DFT results

Compound	Symmetry	Theory	Result
Na$_{2}$BiCuF$_{8}$	P$\bar{1}$	r²SCAN	electron mass 7° off the [1$\bar{1}$0] direction 4.3 m₀; electron mass 14° off the [10$\bar{1}$] direction 12 m₀
Fe(H$_{3}$PO$_{4}$)$_{2}$(H$_{2}$PO$_{4}$)$_{2}$	P$\bar{1}$	r2SCAN+U+rVV10 shifted to the HSE06 gap	photon energy hν at the 1 per micron onset of direct absorption 6.90 eV; theoretical blueshift of the absorption onset from the bandgap 2.48 eV; photon energy hν at the 10 per micron onset of direct absorption 8.59 eV; α$_{direct}$ at λ = 589 nm 0.00 per μm; ideal solar cell efficiency for a 0.5 μm thick absorber with direct absorption only 0.0 %
chloroaniline (C$_{6}$H$_{6}$ClN)	Pnma	r2SCAN+rVV10	DOS effective mass m$_{d}$* of the conduction band 0.97 m₀; effective DOS N$_{c}$ (T = 300 K) 2.4e+19 cm^-3; splitting between the lowest and second-lowest conduction bands 0.45 eV; hole effective mass m$_{h}$* 2.5 m₀; valence band DOS mass 3.9 m₀; effective density of states in the valence band at room temperature 2e+20 cm^-3
Sc$_{4}$Pt$_{3}$In	P4/mmm	r²SCAN	Bader partial charge averaged over Sc sites 1.63 e; Bader partial charge averaged over Pt sites -1.91 e; Bader partial charge averaged over In sites -0.78 e
Sc$_{5}$TiNi$_{6}$	Immm	r²SCAN	CIELAB lightness 67; CIE 1976 a* coordinate 6; CIE 1976 b* coordinate -3; C* 7
BiMgGa$_{2}$O$_{6}$	C2/c	r²SCAN	Bi 6s PDOS per atom integrated over occupied states 1.5; bismuth 6s band centre (filled states only, valence band top at zero) -8.86 eV; Bi 6p PDOS per atom integrated over occupied states 1.2; bismuth 6p band centre (filled states only, valence band top at zero) -4.69 eV; Ga 4s PDOS per atom integrated over occupied states 0.5; gallium 4s band centre (filled states only, valence band top at zero) -6.28 eV
CsTl	Fddd	r²SCAN	closest Tl–Tl contact distance 3.06 Å; Cs–Tl nearest-neighbor distance 3.77 Å
ordered Ba$_{1.5}$Ca$_{0.5}$PaN$_{3}$	C2/m	HSE	theoretical bandgap energy 1.0 eV
SrIn$_{2}$P$_{2}$	P2$_{1}$/m	r2SCAN with spin–orbit coupling	spin-splitting energy ΔE (VB) 0.00 meV; linear spin-splitting coefficient for holes 0.00 eV Å; spin splitting of the conduction band 0.00 meV; conduction band spin splitting parameter α$_{c}$ 0.00 eV Å
Mg$_{14}$NiMnO$_{16}$	Pmmm	r2SCAN+U	bulk modulus K 169 GPa
Ag6Ga5	C2/m	r²SCAN	resistivity × MFP, worst axis 19.1 ×10⁻¹⁶ Ω m²
SrOsCl$_{6}$	R$\bar{3}$m	r2SCAN+rVV10 shifted to the HSE06 gap	n(E ⊥ c) at 589 nm 2.27; index of refraction along c at a wavelength of 589 nm 2.31
Zn$_{3}$FeO$_{4}$	Amm2	r2SCAN+U	E$_{f}$ -1.6 eV atom⁻¹
PbZnMnF$_{6}$	P$\bar{3}$1c	r2SCAN+U	hull distance 22 meV/atom; theoretical density 5.45 g/cm3; ΔE$_{f}$ with SOC -2.648 eV atom⁻¹
sodium germanide (NaGe)	C2/c	r²SCAN	Ge 4s PDOS per atom integrated over occupied states 1.6; germanium 4s band centre (filled states only, valence band top at zero) -7.33 eV; Ge 4p PDOS per atom integrated over occupied states 3.0; germanium 4p band centre (filled states only, valence band top at zero) -1.94 eV
Pt$_{4}$Au	Immm	r²SCAN	DOS at E$_{F}$ with SOC 1.20 per eV per atom